Calculated properties

Formula & Symmetry & Case & Theory & Remark & Result \\
\hline
substitutionally Zr-doped Zn$_2$SnO$_4$ (P$_{4122}$) (25% of Sn sites, 3.1×10²¹ cm⁻³) & - & neutral dopants in a periodic supercell, undoped r2SCAN lattice parameters, without SOC & r2SCAN & not checked against measurements & VBM shift upon doping, with host-core alignment -0.022 eV; VBM spectral weight 98 %; VBM weight on Zr 0.2 %; energy shift of the bottom of the conduction band on doping, with the cores of the host atoms lined up 0.319 eV; remaining spectral weight at the bottom of the conduction band 88 %; percentage contribution of zirconium to the conduction band minimum (CBM) 1.3 % \\
GaN & - & Li dopant on a Ga site, neutral defect with 2 unpaired electrons, concentration 1 × 10²⁰ cm⁻³, directionally averaged & HSE06 (partly with r²SCAN force constants) + T-matrix and Boltzmann transport & the same calculation in r2SCAN missed its lab check; leaves out scattering by the defect's spin or reorientation; the change in the bonds probably reaches beyond the atoms calculated; from a small supercell, whose images affect the defect strongly; rough, as its distortion may be an artifact of one k-point & κ$_{lat}$ at 300 K with the defects modeled as pure mass disorder 167 W/m·K; lattice thermal conductivity κ$_L$ at 300 K including only the force-constant perturbation of the defect 78.9 W/m·K \\
reaction Al(dmap)I* → AlI* + dmap* on Al-terminated Ni2Al3(10-11) & - & dmap: 1-dimethylamino-2-propoxide & RPBE//rev-vdW-DF2 & DFT didn't follow the whole path & intrinsic activation energy of the surface step, from the adsorbed reactant 0.74 eV \\
amorphous ternary oxide containing gallium and zinc in a mole ratio of 5 to 1 & - & O atom (neighbours Ga at 1.81 Å (which has 4 O), Ga at 1.82 Å (4 O), Zn at 2.07 Å (4 O); 3.41 Å from the defect) at an O vacancy (charge 0; the missing O was bonded to 2 Ga and 1 Zn; nearest metals Ga at 1.2 Å, Ga at 1.6 Å, Zn at 2.5 Å, Ga at 3.1 Å and Ga at 3.3 Å) & HSE06 on r²SCAN geometries & such values missed their lab check; a learned potential made the glass & C_Q(¹⁷O) -5.74 MHz; electric-field-gradient (EFG) asymmetry η 0.68 \\
amorphous phase of ZrSiO$_4$ & - & reaction Zr-O + NH3 → Zr-NH2 + H-O of one molecule with one Zr-O bond, at one 1.93 Å bond picked for a low transition state and for a low product, with the attacked Zr bonded to 7 O, and the leaving O to 2 Zr at an angle of 116° to the bond, with the molecule beside it, before it reacts & r²SCAN+rVV10 & a learned potential made the glass; other bonds change too & distance between the attacked Zr and the leaving O 1.94 Å; d(Zr–N) between the attacked atom and the N from the molecule 2.33 Å; N(molecule)–H(transferred) distance 1.02 Å; internuclear distance r from the migrating H to the leaving-group O 2.58 Å \\
Si & Fd-3m & ordered alloy with S on 1 of 16 Si sites, neutral Si15S cell of symmetry R3m, in tension along [111], other stresses relaxed & PBEsol & the cell distorts with no load, and only one orientation of that was followed; a metastable form, as the cell has a lower one with no load & tensile stress (true) at 1% extension 1.38 GPa; tensile stress (true) at 2.5% extension 3.39 GPa; tensile stress (true) at 5% extension 6.57 GPa; tensile stress (true) at 7.5% extension 9.45 GPa \\
bare β-Si3N4(0001) & - & C atom (bonded to 3 H and C; 3.3 Å above the adsorbate-free surface's top heavy atom; one of 5 alike) of intact adsorbed SiH2(NHtBu)2, coverage 0.67 per nm² & PBEsol ΔSCF on r²SCAN+rVV10 geometries & its lab check passed, but had no case like this; the surface is metastable, as it has a lower form; partly dissociated, with a bond stretched by over 18%; at best metastable, as a reacted form is lower & C 1s binding energy (referenced to the vacuum level of the adsorbate-free surface, calibrated to one measured line) 290.54 eV \\
amorphous ternary oxide containing indium and gallium in a mole ratio of 2 to 1 & - & In atom (bonded to 6 O at 2.11 to 2.36 Å), defect-free, melt-quenched sample 7 & LAK on r²SCAN geometries & such values missed their lab check, which had only other elements; a learned potential made the glass & ¹¹⁵In quadrupolar coupling constant C_Q 233 MHz \\
pristine W(110) after an uptake of 21.2 F atoms nm⁻² & - & recoil ejection of F from the surface, outermost F atom with 1 F-W bond to the surface, recoil along the outward surface normal, 0.85 nm² cell, 0 K & r²SCAN molecular dynamics & this method missed its lab check on differences between elements' cohesive energies; from the kinematics of one elastic head-on hit from behind, so not a sputtering threshold & minimum incident He ion energy to reach the recoil threshold 11.5 eV; minimum incident Ne ion energy to reach the recoil threshold 6.59 eV; minimum incident Ar ion energy to reach the recoil threshold 7.54 eV; minimum incident Kr ion energy to reach the recoil threshold 10.9 eV; minimum incident Xe ion energy to reach the recoil threshold 14.9 eV; minimum incident electron energy to transfer the threshold recoil energy 54.1 keV \\
reaction Rh(EtCp)(cod)* → Rh(cod)* + (EtCp)* on Rh(211) precovered with 7.9 O per nm² & - & 1.78 nm² cell, cod: 1,5-cyclooctadiene & RPBE//rev-vdW-DF2 & the reactant is unbound in this method, so this means little & intrinsic activation energy of the surface step, from the adsorbed reactant 1.50 eV \\
bare α-Al2O3(0001) & - & band of the antisymmetric Si-C stretch of CH3 bonded to Si (mixed with the rock of CH3 bonded to Si; the lower in wavenumber of 2 such; one mode per cell) at the reacting site after the step SiMe2(NMe2)2 → SiMe2(NMe2)* + NMe2*, 1.4 nm² cell & PBEsol & not checked against measurements; other bonds also changed, which the equation doesn't show; the product may have lower forms & out-of-plane IR intensity per cell 0.0 km/mol \\
interstitial C near the interface of Al2O3 on 4H-SiC(0001) & - & 5.4 Å into the 4H-SiC from interface 2, the C face, (000-1), of 4H-SiC against Al2O3, bonded to 1 C + 2 Si at charge +2, bonded to 4 Si at charge -2 & HSE06 & one site in one model; the defect moves or rebonds away from this site; its depth differs with its charge; this method missed its lab check & Hubbard U of the defect level, U_eff, with q = -1 as the middle charge state 0.03 eV \\
reaction [CH3][N]1[SiH]2[N]([CH3])[C]12[CH3]* → cyclo[C(CH3)(NCH3)N(CH3)SiH]* on Ni/Si-terminated NiSi(010) (axes b < a < c) & - & - & rev-vdW-DF2 & this method missed its lab check; it probably has a faster way to split; further bonds break past the saddle; the top lies below the separated reactants or products & transition-state energy relative to the gas-phase reactant -2.90 eV \\
SiCl$_4$(ads) on Ni(111) & - & - & rev-vdW-DF2 & this method missed its lab check & adsorption energy E$_{ads}$ (negative = bound) -0.44 eV; formation energy w.r.t. HCl(g) + SiH$_4$(g) + H$_2$(g) -3.60 eV \\
AlN(0001) with H background coverage around the reaction site & - & reaction AlCl3(g) + NH2* → NH(AlCl2)* + HCl(g) (exchange with a surface group; the two bonds swap partners) at a surface Al atom, θ_H = 0.75 ML, neighbouring Al site occupied by H, cell area 1.00 nm² & ωB97M-V//r²SCAN+rVV10 & not checked against measurements; the surface rearranged as it relaxed & energy of the separated products relative to the separated reactants -0.66 eV \\
Dy2O3 & Ia-3 & Cu on Dy's site, on the 8a site with 6 O neighbours at a mean 2.28 Å & DD-RSH-CAM & - & nearest-neighbor Cu-O distance (charge state +2) 1.97 Å; Δr(Cu) from the lattice site, q = +2 0.18 Å; nearest-neighbor Cu-O distance (charge state +1) 2.05 Å; Δr(Cu) from the lattice site, q = +1 0.01 Å; nearest-neighbor Cu-O distance (charge state 0) 2.07 Å; Δr(Cu) from the lattice site, q = 0 0.00 Å \\